Simulation summary

zinc-blende AlAs, (001)-plane biaxial strain: +0.75% | GGA-PBEsol | total energy per atom referenced to zero strain 0.821 meV atom⁻¹ | mean in-plane stress (negative in compression) 0.785 GPa
CaPbF4 (R-3m, no. 166), (0001)-plane biaxial strain: -2% | WC | total energy per atom referenced to zero strain 4.284 meV atom⁻¹ | mean in-plane stress (negative in compression) -2.371 GPa
CuInO2 (P3m1), -2.25% biaxial strain in the (0001) plane, other dimensions held | GGA-PBE (remark: doubtful) | total energy per atom referenced to zero strain 11.17 meV atom⁻¹
vacancy-ordered double perovskite Cs2PtI6, (001)-plane biaxial strain: +1.2% | SevenNet-l3i5+D3(BJ) (machine-learned potential) | total energy per atom referenced to zero strain 0.453 meV atom⁻¹ | mean in-plane stress (negative in compression) 0.145 GPa
Co4Pd3Ni (Amm2, no. 38), (001)-plane biaxial strain: -3% | EAM (force field) | total energy per atom referenced to zero strain 16.44 meV atom⁻¹ | mean in-plane stress (negative in compression) -6.689 GPa
ZrGeO4 (I-4m2), +3% biaxial strain in the (110) plane | r²SCAN | total energy per atom referenced to zero strain 15.32 meV atom⁻¹ | mean in-plane stress (negative in compression) 6.801 GPa
low cristobalite (SiO2), under uniaxial strain of -2% in the [001] direction | Tersoff (force field) | total energy per atom referenced to zero strain 0.888 meV atom⁻¹ | uniaxial tensile stress (negative in compression) -0.908 GPa
Nb2W3C2N3 (P-6m2), +2% biaxial strain in the (0001) plane, other dimensions held | MACE-MPA-0 (machine-learned potential) | total energy per atom referenced to zero strain 16.78 meV atom⁻¹ | mean in-plane stress (negative in compression) 11.90 GPa
AgCu2Al3 (Fmm2, no. 42), (001)-plane biaxial strain: -0.8% | PET-OMat-S (machine-learned potential) | total energy per atom referenced to zero strain 0.882 meV atom⁻¹ | mean in-plane stress (negative in compression) -1.187 GPa
Au2CuSn3 (Cm), -2% biaxial strain in the (010) plane | r²SCAN | total energy per atom referenced to zero strain 6.893 meV atom⁻¹ | mean in-plane stress (negative in compression) -2.641 GPa
Ba4Zr3SnO12 (P4/mmm), -1% biaxial strain in the (001) plane | MACE-MPA-0 (machine-learned potential) | total energy per atom referenced to zero strain 2.979 meV atom⁻¹ | mean in-plane stress (negative in compression) -3.199 GPa
WMoS4 (P-6m2), -2% biaxial strain in the (0001) plane | GFN1-xTB (tight binding) (remark: doubtful: it relaxed to a cell whose proportions differ from the given one's by over 8%) | total energy per atom referenced to zero strain 9.567 meV atom⁻¹ | mean in-plane stress (negative in compression) -4.590 GPa
chalcopyrite CuGaSe2 (I-42d), +3% biaxial strain in the (001) plane, other dimensions held | GGA-PBE | total energy per atom referenced to zero strain 15.53 meV atom⁻¹ | mean in-plane stress (negative in compression) 3.458 GPa
SnGeSi4N8 (Pm, no. 6), (001)-plane biaxial strain: -0.5% | GGA-PBE | total energy per atom referenced to zero strain 0.674 meV atom⁻¹ | mean in-plane stress (negative in compression) -1.685 GPa
Ce2ZrO6 (Immm), +0.5% biaxial strain in the (100) plane | MACE-MPA-0 (machine-learned potential) | total energy per atom referenced to zero strain 0.534 meV atom⁻¹ | mean in-plane stress (negative in compression) 1.337 GPa
Bi3SbS3Te3 (R3m, no. 160), uniaxial ε_[1-100] = +2%, ε⊥ = 0 | DFT-LDA | total energy per atom referenced to zero strain 3.243 meV atom⁻¹ | uniaxial tensile stress (negative in compression) 1.799 GPa
wurtzite InN, (0001)-plane biaxial strain: +1% | GFN1-xTB (tight binding) | total energy per atom referenced to zero strain 1.443 meV atom⁻¹ | mean in-plane stress (negative in compression) 1.300 GPa
MgZnSe2 (R-3m, no. 166), under uniaxial strain of +2% in the [0001] direction | GGA-PBE | total energy per atom referenced to zero strain 2.536 meV atom⁻¹ | uniaxial tensile stress (negative in compression) 2.092 GPa
PtCo7Ge7Si (Cm, no. 8), (010)-plane biaxial strain: -1% | r2SCAN+rVV10 | total energy per atom referenced to zero strain 2.072 meV atom⁻¹ | mean in-plane stress (negative in compression) -2.208 GPa
SnGeC14 (P-4m2, no. 115), (001) in-plane biaxial strain of +1%, no out-of-plane cell relaxation | GFN1-xTB (tight binding) | total energy per atom referenced to zero strain 3.830 meV atom⁻¹ | mean in-plane stress (negative in compression) 8.241 GPa
hexagonal WO3 (P6/mmm, no. 191), under uniaxial strain of +3% in the [1-100] direction | PET-OMAD-S (machine-learned potential) | total energy per atom referenced to zero strain 14.30 meV atom⁻¹ | uniaxial tensile stress (negative in compression) 10.10 GPa
CdHgTe2 (R3m, no. 160), under uniaxial strain of -0.5% in the [1-100] direction | DFT-LDA | total energy per atom referenced to zero strain 0.100 meV atom⁻¹ | uniaxial tensile stress (negative in compression) -0.196 GPa
MgLu2S4 thiospinel, (001)-plane biaxial strain: +1.2% | GGA-PBEsol | total energy per atom referenced to zero strain 1.489 meV atom⁻¹ | mean in-plane stress (negative in compression) 0.882 GPa
SiGe (P3m1, no. 156), (11-20)-plane biaxial strain: -3% | GFN1-xTB (tight binding) | total energy per atom referenced to zero strain 19.45 meV atom⁻¹ | mean in-plane stress (negative in compression) -4.358 GPa